Relaxed structures from a DFT study of the reaction O-SiMeCl2* + NH3 → O-SiMeCl(NH2)* + HCl (co-reactant's ligand exchange; following O-H* + SiMeCl3 → O-SiMeCl2* + HCl; the grafted Si is bonded to one O of the surface) on α-cristobalite SiO2(101) with 4.9 single silanols per nm²

They can include metastable forms, forms that only their symmetry keeps from distorting, and reference structures, such as a clean host or a free molecule. Many lattices were held, and may come from another functional. Learned potentials proposed many of the starting structures, and made any amorphous part.

A slab (1 C, 1 Cl, 20 H, 1 N, 64 O and 33 Si atoms), relaxed in r2SCAN+rVV10 with the first 40 atoms held:
120
Lattice="12.8567 0 0 -2.0524 12.6918 0 0 0 25" pbc="T T F"
H 7.08 2.814 6
H 3.353 5.987 6
H -0.375 9.16 6
H 8.755 12.333 6
H 1.73 0.184 6.474
H 10.859 3.357 6.474
H 7.132 6.53 6.474
H 3.405 9.703 6.474
O 5.86 1.102 7.332
O 2.133 4.275 7.332
O 11.262 7.448 7.332
O 7.535 10.621 7.332
Si 6.589 2.542 7.355
Si 2.862 5.715 7.355
Si -0.866 8.888 7.355
Si 8.264 12.061 7.355
Si 2.254 0.294 7.843
O 9.266 0.518 7.774
Si 11.383 3.467 7.843
O 5.539 3.691 7.774
Si 7.656 6.64 7.843
O 1.812 6.864 7.774
Si 3.929 9.813 7.843
O 10.942 10.037 7.774
O 0 2.816 7.898
O 9.129 5.989 7.898
O 5.402 9.162 7.898
O 1.675 12.335 7.898
Si 5.232 0.017 8.345
O 2.383 1.84 8.29
Si 1.505 3.19 8.345
O 11.512 5.013 8.29
Si 10.634 6.363 8.345
O 7.785 8.186 8.29
Si 6.907 9.536 8.345
O 4.058 11.358 8.29
O 7.806 2.577 8.414
O 4.078 5.75 8.414
O 0.351 8.923 8.414
O 9.48 12.096 8.414
Si 10.776 11.238 8.844
Si 9.105 1.717 8.852
O 10.41 2.671 8.867
Si 5.38 4.895 8.853
O 6.683 5.849 8.866
Si 1.649 8.066 8.851
O 2.954 9.019 8.868
O -0.774 12.191 8.87
O 5.26 0.649 9.833
O 1.544 3.805 9.837
O 10.656 7.004 9.826
O 6.96 10.171 9.824
O 8.905 1.127 10.341
O 1.437 7.495 10.348
O 10.538 10.65 10.327
O 5.19 4.339 10.358
O 5.527 8.495 11.245
Si 4.642 0.385 11.299
O 0.128 2.145 11.304
Si 0.92 3.557 11.3
O 9.318 5.293 11.284
Si 10.042 6.74 11.294
Si 6.327 9.904 11.278
O 1.81 11.655 11.256
O -0.095 4.761 11.648
O 5.305 11.103 11.622
O 3.617 1.578 11.674
O 8.997 7.911 11.668
Si 11.095 10.812 11.833
Si 9.433 1.302 11.862
Si 5.728 4.525 11.877
Si 1.979 7.665 11.864
O -0.288 10.159 11.932
O 10.906 0.65 12.027
O 7.2 3.892 12.043
O 3.453 7.034 12.007
O -1.611 12.37 12.248
Si 12.438 1.042 12.348
O 9.574 2.86 12.259
O 5.828 6.079 12.311
O 2.101 9.225 12.289
Si 1.221 10.578 12.306
O 5.815 0.384 12.411
O 2.091 3.565 12.416
Si 8.738 4.24 12.378
O 11.239 6.787 12.382
Si 4.977 7.45 12.359
O 7.487 9.903 12.399
O 8.41 0.525 12.841
Si 3.435 2.74 12.792
O 4.71 3.721 12.841
Si -0.323 5.907 12.77
Si 8.813 9.061 12.804
O 10.096 10.046 12.837
Si 5.087 12.211 12.783
O 0.967 6.882 12.853
O -0.201 1.709 13.829
O 5.162 8.084 13.845
O 1.291 11.258 13.767
O 8.844 4.861 13.871
H 5.019 9.032 13.974
H 9.724 5.071 14.208
O -0.674 5.226 14.206
O 4.866 11.427 14.181
O 3.288 2.105 14.285
O 8.678 8.448 14.292
H -0.263 4.377 14.4
H 2.42 1.746 14.506
H 7.897 7.914 14.474
H 12.531 1.119 14.579
H 4.161 11.789 14.775
H 4.64 0.686 15.275
Si 1.4 11.387 15.369
N 2.713 12.452 15.686
H 2.532 9.291 15.884
H 0.773 9.109 15.987
Cl -0.404 12.241 15.976
C 1.609 9.774 16.22
H 2.975 12.562 16.658
H 1.654 9.891 17.306

A slab (1 C, 1 Cl, 20 H, 1 N, 64 O and 33 Si atoms), relaxed in r2SCAN+rVV10 with the first 40 atoms held:
120
Lattice="12.8567 0 0 -2.0524 12.6918 0 0 0 25" pbc="T T F"
H 7.08 2.814 6
H 3.353 5.987 6
H -0.375 9.16 6
H 8.755 12.333 6
H 1.73 0.184 6.474
H 10.859 3.357 6.474
H 7.132 6.53 6.474
H 3.405 9.703 6.474
O 5.86 1.102 7.332
O 2.133 4.275 7.332
O 11.262 7.448 7.332
O 7.535 10.621 7.332
Si 6.589 2.542 7.355
Si 2.862 5.715 7.355
Si -0.866 8.888 7.355
Si 8.264 12.061 7.355
Si 2.254 0.295 7.843
O 9.267 0.518 7.774
Si 11.383 3.467 7.843
O 5.539 3.691 7.774
Si 7.656 6.64 7.843
O 1.812 6.864 7.774
Si 3.929 9.813 7.843
O 10.941 10.037 7.774
O 0 2.816 7.898
O 9.129 5.989 7.898
O 5.402 9.162 7.898
O 1.675 12.335 7.898
Si 5.232 0.017 8.345
O 2.383 1.84 8.29
Si 1.505 3.19 8.345
O 11.512 5.013 8.29
Si 10.634 6.363 8.345
O 7.785 8.186 8.29
Si 6.907 9.536 8.345
O 4.058 11.358 8.29
O 7.806 2.577 8.414
O 4.078 5.75 8.414
O 0.351 8.923 8.414
O 9.481 12.096 8.414
Si 1.649 8.065 8.848
Si 10.775 11.238 8.848
Si 9.109 1.721 8.851
O 10.409 2.679 8.863
Si 5.379 4.892 8.853
O 6.68 5.849 8.866
O 2.954 9.018 8.87
O -0.771 12.186 8.869
O 5.26 0.631 9.841
O 1.543 3.834 9.821
O 10.684 7.015 9.817
O 6.905 10.159 9.836
O 8.947 1.151 10.349
O 1.429 7.477 10.339
O 10.525 10.663 10.336
O 5.192 4.313 10.351
O 0.17 2.095 11.223
O 9.227 5.324 11.186
Si 10.011 6.738 11.25
Si 4.639 0.372 11.308
Si 0.902 3.539 11.266
O 5.492 8.515 11.318
Si 6.283 9.934 11.31
O 1.793 11.645 11.267
O -0.154 4.711 11.62
O 8.988 7.932 11.597
O 3.608 1.567 11.666
O 5.288 11.143 11.686
Si 9.45 1.371 11.875
Si 5.696 4.509 11.88
Si 1.931 7.636 11.866
O -0.319 10.159 11.949
Si 11.065 10.817 11.851
O 10.921 0.747 12.11
O 7.175 3.904 12.097
O 3.405 7.016 12.054
O 9.582 2.94 12.248
Si 8.717 4.297 12.34
O 5.801 6.074 12.27
O 2.047 9.193 12.298
Si 1.196 10.57 12.31
O -1.633 12.367 12.28
O 5.787 0.379 12.441
Si 12.473 1.078 12.369
O 2.07 3.587 12.382
O 11.171 6.731 12.38
Si 4.93 7.429 12.381
O 7.478 9.929 12.399
Si -0.382 5.85 12.747
O 8.396 0.627 12.828
Si 3.385 2.727 12.776
O 4.667 3.711 12.839
O 0.899 6.841 12.831
Si 8.777 9.041 12.761
O 10.066 10.023 12.844
Si 5.103 12.281 12.843
O -0.15 1.778 13.823
O 8.921 5.022 13.791
O 1.311 11.209 13.795
O 4.982 8.04 13.892
H 0.754 1.735 14.17
O 2.993 2.098 14.224
H 9.814 4.959 14.161
O -0.731 5.154 14.178
H 8.677 7.361 14.229
H 5.849 8.308 14.224
O 8.471 8.303 14.176
H -0.385 4.266 14.33
O 5.045 11.689 14.327
H 3.538 1.412 14.625
H 4.294 11.142 14.662
H 0.267 8.505 14.92
H 3.399 9.199 14.907
Si 1.49 10.578 15.289
H -0.833 9.788 15.449
N 3.11 10.019 15.438
C 0.156 9.35 15.609
H 3.487 9.954 16.375
H 0.202 8.959 16.629
Cl 1.349 12.165 16.59
